Simulation summary

gaseous PtBr2(CO), name: dibromo(carbonyl)platinum
functional: B2GP-PLYP-D3(BJ)//ωB97X-D3(BJ)
remark: not checked against measurements
vertical ionization energy: 9.34 eV
ionization energy (adiabatic): 9.30 eV
EA_v: 2.57 eV
AEA: 3.21 eV
anion VDE: 3.59 eV

isolated neutral Kr–Tl atom pair, lowest potential curve found, separated-atom asymptote set to zero
functional: scalar-relativistic MP2
remark: not checked against measurements; lacks spin-orbit coupling, which matters here
interaction potential at an internuclear distance of 3 Å: 0.129 eV
interaction potential at an internuclear distance of 3.25 Å: 0.004 eV
interaction potential at an internuclear distance of 3.5 Å: -0.037 eV

a-InGaZnO4 at a low density of 5.24 g/cm³, O atom (bonded to 2 In, 1 Ga and 1 Zn; 3.24 Å from the defect) at an O vacancy (charge 0; the missing O was bonded to 2 In and 1 Ga; nearest metals In at 1.7 Å, In at 1.8 Å, Ga at 2.2 Å, Ga at 2.9 Å and In at 3.4 Å)
functional: HSE06 on r2SCAN geometries
remark: such values missed their lab check; a learned potential made the glass
nuclear quadrupole coupling constant C_Q of ¹⁷O: -1.88 MHz

amorphous SiO2 with 4.1 OH per nm², WF6 adsorbed on a full inhibitor layer of bis(dimethylamino)dimethylsilane (bound by SiMe2(NMe2)2 + H* → SiC4H12N* + C2H7N; 2.1 per nm²), 1.45 nm² cell
functional: transition-state theory on r2SCAN+rVV10
remark: not checked against measurements; one patch of a glass that a learned potential made; the slab has a lower form; with estimated vibrations
250 °C rate constant for desorption as the intact molecule, as log10(k/s⁻¹): 12.7

gas-phase ion-pair formation e⁻ + InCl(NMe2)2 → InCl(NMe2)⁺ (as loosely held pieces) + NMe2⁻ + e⁻
functional: PBE0-D3(BJ)//ωB97X-D3(BJ)
remark: not checked against measurements
reaction threshold energy from thermochemistry at 0 K: 7.04 eV

RuAl (Pm-3m, No. 221), step running parallel to [010] on Al-terminated (100) terraces, one-layer step without reconstruction, taken from a (501) vicinal with 14.9 Å terraces, most stable PBEsol edge at the centre of the chemical potential window, lowest coordination at Al (CN 6), 0.5 more Al per period along the step than bulk and terraces account for
functional: LDA on rescaled PBEsol geometries
remark: such dipoles came out smaller than the few measured ones
step dipole moment per repeat unit (positive when it reduces the work function): -0.459 D

ferroelectric Pca2_1 Hf0.5Zr0.5O2(111) film sandwiched between Ru(0001) electrodes under short-circuit conditions, 6 cation planes thick, ordered alloy, hcp Ru strained to fit the film, abrupt single-domain model, polarization counted from cubic fluorite, with 1/2 H added for each outermost cation at its top interface, polarized toward the top interface, at the interface that the polarization points away from
functional: r2SCAN+rVV10
remark: not checked against measurements
areal number density of film Hf to electrode Ru contacts: 15.5 per nm²
minimum d(Hf–Ru) across the interface (film Hf, electrode Ru): 3.00 Å
average Hf(film)–Ru(electrode) contact distance: 3.43 Å

gas-phase negative ion formation via e⁻ + MgH(OH) → Mg(OH) + H⁻
functional: ωB97M-V//ωB97X-D3(BJ)
remark: not checked against measurements
reaction threshold energy from thermochemistry at 0 K: 2.32 eV